| crystal | space group | system | method | remark | result |
|---|---|---|---|---|---|
| zinc-blende GaAs | F-43m | Cu on Ga's site next to Si on Ga's site, charge -1 | DFT (r2SCAN) | - | Bader charge of As (one atom 1.3 Å from the defect's centre) -0.66 e; Bader charge of As (mean over 2 atoms 3.1 Å from the defect's centre, the lower in value of 2 sorts there) -0.75 e; Bader charge of As (mean over 2 atoms 3.1 Å from the defect's centre, the higher in value of 2 sorts there) -0.59 e; Bader charge of Ga (mean over 2 atoms 3.4 Å from the defect's centre) 0.66 e; Bader charge of Ga (mean over 2 atoms 3.5 Å from the defect's centre) 0.65 e; Bader charge of As (one atom 4.1 Å from the defect's centre) -0.58 e |
| Mo | Im-3m | brittle cleavage along a (100) sheet of As solutes occupying Mo lattice sites, Γ_As = 2.52 nm⁻² (1 per 4 primitive 2D cells), cell charge q = 0, cut between atomic planes spaced by 1.58 Å, post-cleavage state with As on the geometry-optimized surface | DFT (r2SCAN) | r2SCAN probably overstates the clean faces' magnetism | Bader charge of As -0.79 e; shortest As-Mo distance 2.706 Å; height of As above the outermost host atom 0.12 Å |
| cubic AlAs | - | (C_As + V_As) complex, charge 0, atom: As with 4 Al at 2.46 to 2.49 Å, 3.9 Å from the defect | DFT (r2SCAN) | - | Bader charge of As (ground state) -2.00 e; change in the Bader charge of As (from the perfect crystal) -0.01 e |
| (101) face of alpha-cristobalite SiO2 carrying 4.9 hydroxyls per square nanometre as single silanols | - | As atom (in a molecule with no bond to the surface; bonded to 3 C) of intact adsorbed AsEt3, 0.61 nm⁻² coverage | r²SCAN on r²SCAN+rVV10 geometries | - | Bader charge of As (ground state) 0.74 e; Bader charge of As (with the core hole, counting its charge) 0.50 e; adsorbate's gain of Bader electrons with the core hole (which overstates the charge transfer) 0.09 |
| CuAu-I ordered InGaAs2 | P-4m2 | (Te_As + V_In) complex, alternating In and Ga (001) planes (real alloy largely random), charge state -2 | DFT (r2SCAN) | - | Bader charge of As (mean over 2 atoms 4.3 Å from the defect's centre) -0.70 e; Bader charge of Ga (mean over 2 atoms 4.3 Å from the defect's centre) 0.64 e; Bader charge of In (one atom 4.9 Å from the defect's centre) 0.68 e; Bader charge of Ga (mean over 2 atoms 5.0 Å from the defect's centre) 0.64 e |